1,2,4-triazole adsorbed on Ru(0001), with a quarter layer of O in hcp hollows (2×2), not dissociated, surface concentration 0.99E14 cm-2
functional: vdW-DF2
remark: not checked against measurements
ΔE_ads (negative means binding): -1.29 eV

bare Cu2O(111), ordered monolayer of the phosphonic acid C2H7O3P (R-PO(OH)2 → RPO3H* + H*, R = ethyl, H* on a surface anion), 4.84 molecules per nm², 3 per cell
functional: optB88-vdW on rev-vdW-DF2 geometries
remark: not checked against measurements; a non-stoichiometric surface may be more stable; not every molecule is bonded to the surface; protons moved, so the layer isn't quite the equation's product; includes a rearrangement of the surface
reaction energy per molecule relative to the uncoated surface and gas-phase molecules (negative = favorable): -2.28 eV

amorphous InGaZnO4 (cooled at 270 K/ps), Zn atom (bonded to 4 O; 3.55 Å from the defect) at an O vacancy holding two H (charge +2; as one H on metal and a hydroxyl; the missing O was bonded to 2 In and 1 Ga; nearest metals Ga at 1.8 Å, In at 2.4 Å, Zn at 2.9 Å, In at 3.0 Å and In at 3.7 Å)
functional: r2SCAN meta-GGA
remark: not checked against measurements; a learned potential made the glass; without the cell's charged background, about 0.2 eV higher per unit of positive charge; with the core hole its sign may differ
Zn 1s binding energy shift without final-state effects, relative to the Zn average in the defect-free film: 0.43 eV
initial-state chemical shift of the Zn 1s XPS binding energy from the same atom's defect-free value: 0.26 eV

reaction Ta(N(CH3)2)5(NH)* → Ta(N(CH3)2)4(NH)* + N(CH3)2* on N-terminated ε-TaN(10-11)
functional: RPBE//rev-vdW-DF2
intrinsic activation energy of the surface step, from the adsorbed reactant: 0.67 eV

gas-phase electron-impact dissociative ionization e + RuBr2 → RuBr⁺ + Br + 2e
functional: CCSD(T)//ωB97X-D3(BJ)
remark: not checked against measurements
thermodynamic threshold (T = 0 K): 11.45 eV

gaseous Mo(thd)3, thd: 2,2,6,6-tetramethyl-3,5-heptanedionato
functional: PBE0-D3(BJ)
dipole moment of the molecule, μ: 0.46 D
HOMO level: -4.80 eV
calculated HOMO/LUMO gap, ΔEH-L: 3.08 eV
zero point energy: 2226.7 kJ/mol
molar entropy under standard conditions of pressure, 298 K: 1117 J/(mol K)
calculated harmonic wavenumber of the strongest IR absorption band: 1603 cm-1

Cr atom occupying the N lattice site of a freestanding h-BN single layer
functional: HSE06 hybrid DFT
remark: the spin is unsure; such sites, shapes and spins missed their lab check
μ_spin, net, at charge +1: 4 μ_B

Ru(CO)4 + Br⁺ + 2e⁻ channel in the electron ionization of gas-phase RuBr(CO)4
functional: ωB97M-V//ωB97X-D3(BJ)
remark: not checked against measurements
thermodynamic threshold (T = 0 K): 14.13 eV

zinc-blende cadmium telluride, H_i diffusion, path: the lowest for long-range travel, charge +1
functional: HSE06 hybrid DFT
remark: not checked against measurements
migration barrier Em: 0.64 eV
migration volume (positive if pressure raises the barrier): -11.7 Å3
strain derivative of the migration barrier for biaxial strain in the (001) plane (tensile positive), minimum over orientations: 2 meV/%
strain derivative of the migration barrier for biaxial strain in the (001) plane (tensile positive), maximum over orientations: 56 meV/%
minimum strain derivative of the migration barrier over orientations, uniaxial stress along [110] (tensile strain positive): 1 meV/%
maximum strain derivative of the migration barrier over orientations, uniaxial stress along [110] (tensile strain positive): 54 meV/%

aqueous Si-Si bond oxidation reaction SiH2(SiH3)-SiH3 + H2O2 (cluster model of silicon), 3 further explicit waters, etchant at 1 mol/L, a second alternative to the lowest path found, one-step oxidation
functional: PBE0-D3(BJ)/SMD//B3LYP-D4
remark: this method missed its lab check
Δ‡G at 25 °C (greatest increase from the reactants or any preceding local minimum): 123.1 kJ/mol

C6H6 adsorbed on Cu(111)
functional: detailed balance with unit sticking on r2SCAN+rVV10//rev-vdW-DF2
remark: the same calculation in rev-vdW-DF2 missed its lab check on binding energies
log10(k_des/s⁻¹) at 200 °C: 6.9
log10(k_des/s⁻¹) at 300 °C: 8.3
log10(k_des/s⁻¹) at 400 °C: 9.2

the reaction Si2H6* → SiH3SiH2* + H* on Si-terminated MnP-type RhSi(011) (axes b < a < c)
functional: harmonic transition-state theory on RPBE//rev-vdW-DF2
remark: an adsorbate has partly split; no saddle, as the path falls straight to the products
300 °C reverse rate constant per site at unit coverages, log10(k/s⁻¹): 3.4

(Y, Al) co-substituted perovskite CaTiO3 (4 Y on Ca sites and 4 Al on Ti sites per 8 formula units), one quasirandom arrangement, vanishing stress tensor, sp. gr. P1
functional: DFT-LDA
remark: not checked against measurements
calculated VBM–CBM gap: 2.80 eV

a shorted capacitor of wurtzite Al0.67Sc0.33N (0001) between Al-ended RuAl(001) electrodes, 8 cation planes thick, ordered alloy with zigzag chains of the rarer cation, CsCl-type RuAl strained to fit the film, abrupt single-domain model
functional: RPBE on r2SCAN+rVV10 geometries
remark: the same calculation in HSE06 missed its lab check; the electrode is strained by up to 5.5%
Φn (P pointing away from the interface): 0.66 eV
electron Schottky barrier height with polarization pointing toward the interface: 0.71 eV
hole barrier height for polarization directed away from the interface: 2.30 eV
hole Schottky barrier height with polarization pointing toward the interface: 2.25 eV

gaseous Ti(OH), name: hydroxotitanium
functional: binary-encounter-Bethe (BEB) theory on Hartree-Fock orbitals with an ωB97M-V threshold
remark: not checked against measurements; Hartree-Fock's electronic state may differ from DFT's; a ground state's spin is unsure
Maxwellian EII rate coefficient at kT_e = 2 eV: 1.3e-15 m³/s
Maxwellian EII rate coefficient at kT_e = 3 eV: 5.4e-15 m³/s
Maxwellian EII rate coefficient at kT_e = 5 eV: 2e-14 m³/s
Maxwellian EII rate coefficient at kT_e = 10 eV: 6.5e-14 m³/s

model SiOCH: methylated a-SiO2, 2.8 Si-CH3 nm⁻², 1.4 OH nm⁻², reaction C-H* + RuO4 → C-(RuO4·H)* at a full inhibitor layer of butyltrihydroxysilane (bound by Si(nBu)(OH)3 → SiC4H11O3* + H*; 2.8 per nm²), less one molecule per cell,, 1.45 nm² supercell
functional: optB88-vdW//r2SCAN+rVV10
remark: not checked against measurements; one patch of a glass that a learned potential made; the slab may have a lower form
ETS relative to the separated reactants: 0.50 eV
barrier height measured from the adsorbed state: 1.33 eV
transition-state destabilization by the inhibitor (positive if raised), inhibited minus uninhibited surface at their respective best sites: -0.19 eV
adsorbed-product state energy with respect to the isolated reactants: -1.00 eV